## monoclinic HfO<sub>2</sub>, S at the O position (SO), at the O site with 3 Hf neighbors (average distance 2.08 Å), spin moment 0 μB in the 0 charge state and 1 μB in the -1 charge state
DFT (r2SCAN) results
remark: one charge would lose its carrier to a band; the host also self-traps holes; such energies were too low in their lab check
vertical emission energy for radiative hole capture at charge state -1: 4.21 eV

## gaseous Al(allyl)Me2, name: (allyl)dimethylaluminium
B2GP-PLYP-D3(BJ)//ωB97X-D3(BJ) results
remark: not checked against measurements
first vertical ionization energy: 8.59 eV
adiabatic ionisation potential (AIP): 7.76 eV

## tetragonal (P42/nmc) Hf0.5Zr0.5O2 with Mg on 3.12% of the cation sites and compensating vacancies on 1.56% of the O sites, clamped to the polar phase's (001) plane at -3% biaxial strain, in its own lowest orientation, one quasi-random Zr16Hf15MgO63 cell
DFT (PBEsol) results
remark: not checked against measurements
one third of the trace of the optical dielectric tensor: 5.31

## (101) surface of α-cristobalite SiO<sub>2</sub> with 4.9 Q³ silanols/nm², band of the O-H stretch of OH bonded to Hf (the 2nd highest in wavenumber of 3 such; one mode per cell) at the reacting site before the step Hf-O-H* + HfCl4 → Hf-O-HfCl3* + HCl (earlier: HfCl4 binds at O-H and loses Cl as HCl, then H2O replaces the grafted group's Cl with OH, releasing HCl (three times)), cell area 1.6 nm²
r2SCAN+rVV10 results
remark: such values missed their lab check in r2SCAN+rVV10
harmonic vibrational frequency: 3852 1/cm
anharmonicity-corrected wavenumber (Morse model): 3667 1/cm
harmonic band position after H → D exchange: 2806 1/cm

## bare Mo(110), reaction Mo(NMe2)4 → C8H23MoN4* + H* (by C-H scission; Mo(NMe2)4 = tetrakis(dimethylamido)molybdenum) at a full inhibitor layer of acetylacetone (enol) (bound by Hacac → C5H7O2* + ½ H2; 3.3 per nm²), less one molecule per cell,, 1.54 nm² cell, gas at 10 Pa
transition-state theory on optB88-vdW//r2SCAN+rVV10 results
remark: not checked against measurements; an unconfirmed saddle; with estimated vibrations
Arrhenius activation energy of the reaction from the adsorbed state at 250 °C: 0.90 eV
log10 k<sub>fwd</sub> (k<sub>fwd</sub> in s⁻¹, adsorbed reactant) at 250 °C: 0.7
common logarithm of the rate coefficient for the reverse process (per second) at 250 °C: 3.3
log10 of the reactive uptake coefficient at 250 °C: -8.2

## (001)-oriented polar orthorhombic Hf<sub>0.5</sub>Zr<sub>0.5</sub>O<sub>2</sub> (space group Pca2_1) between short-circuited (110)-oriented molybdenum electrodes, 8 cation planes thick, ordered alloy, at -1% biaxial strain, bcc Mo strained to fit the film, abrupt single-domain model, polarization counted from cubic fluorite, at the interface that the polarization points toward
r2SCAN+rVV10 results
remark: not checked against measurements
interlayer spacing between the last cation layer of the film and the first electrode layer: 2.60 angstrom
out-of-plane buckling of the electrode's atomic layer adjacent to the film: 0.35 angstrom
areal charge density σ of the nearer electrode half from Bader analysis: -0.21 e/nm²
mean O Bader charge (outermost O sites of the film): -1.26 e
maximum vertical offset Δz of the film's O from its outermost cations (positive toward the electrode): 0.90 angstrom

## substoichiometric polar Pca2_1 ZrO<sub>2</sub> with uncompensated oxygen vacancies occupying 1.56% of the O sublattice, (001) film, biaxial misfit strain +2%, Zr<sub>32</sub>O<sub>63</sub> computational cell, one domain, axis 1 longest, P defined relative to fluorite and pointing along axis 3
DFT (PBEsol) results
remark: not checked against measurements
d<sub>33</sub>,eff of a clamped film along the film normal: -7.56 pm/V

## fcc Cu(111)/hcp Ru(0001) interface with 2.7 O atoms/nm², bottom-up sequence, lattice matching 13:12 (surface cells), largest strain 1.4%, in-plane rotation of close-packed rows 16° per successive crystal
DFT (r2SCAN) results
remark: this method missed its lab check; an idealized interface; a lower structure may exist
work of separation at the weakest cut: 2.53 J m-2

## PFBr⁺ + Br + 2e⁻ channel in electron ionization of gaseous PFBr<sub>2</sub>
PBE0-D3(BJ)//ωB97X-D3(BJ) results
remark: not checked against measurements
thermochemical threshold at 0 K: 11.48 eV

## the gas-phase dissociation ZrS⁺ → Zr⁺ + S
ωB97M-V//ωB97X-D3(BJ) results
remark: not checked against measurements; an atom's spin-orbit lowering may be too small
dissociation energy D_0: 5.19 eV

## Cl_O defect in a-In-Ga-O (In/Ga = 2/1), oxygen position formerly bound to four indium atoms at 2.08, 2.14, 2.15 and 2.40 Å, Fermi level at the bottom of the conduction band, relative to half a molecule each of Cl<sub>2</sub> and O<sub>2</sub>
HSE06 (relaxed in HSE06) results
remark: a learned potential made the glass; not checked against measurements; one site in one model; includes a lasting rearrangement of the glass
formation energy in charge state -1: 3.78 eV

## amorphous In-Ga-O with In:Ga = 3:1, In atom (bonded to 6 O; 3.54 Å from the defect) at interstitial H (charge -1; as H on metal; nearest metals In at 1.8 Å, In at 2.2 Å, In at 2.5 Å, In at 3.0 Å and In at 3.1 Å)
DFT (r2SCAN) results
remark: such values missed their lab check, which had only other elements; a learned potential made the glass; usually not the lowest form at this charge; the sign means little, as η is near 1
C_Q(¹¹⁵In): -225 MHz
asymmetry η<sub>Q</sub> of the quadrupole coupling tensor: 0.93

## COH on the Si-terminated C49-TiSi<sub>2</sub>(021) surface (a < c < b)
rev-vdW-DF2 results
total net Bader charge summed over the adsorbate atoms: -1.66 e
work function shift on adsorption at 1 adsorbate per 1.36 nm²: -0.09 eV
highest harmonic wavenumber of the adsorbate: 3574 1/cm

## electron-induced ion-pair dissociation of gaseous W(CO)<sub>4</sub> into CO⁺ and W(CO)<sub>3</sub>⁻
ωB97M-V//ωB97X-D3(BJ) results
remark: not checked against measurements
thermochemical threshold at 0 K: 14.35 eV

## a 6-atom Ru cluster on bare TiC(100), lowest heaped or upright form
r2SCAN+rVV10 results
shortest Ru-Ru distance in the cluster: 2.40 angstrom
shortest bond length to surface C: 1.92 angstrom
cluster net charge from Bader analysis: -0.23 e
μ<sub>spin</sub>(cluster), Hirshfeld: 5.4 μ_B
E<sub>adh</sub>, frozen free-cluster reference (positive = bound): 14.14 eV

## the gas-phase dissociative electron attachment e⁻ + SiFClBrI → SiClBrI + F⁻
CCSD(T)//ωB97X-D3(BJ) results
remark: not checked against measurements
thermochemical threshold at 0 K: 3.09 eV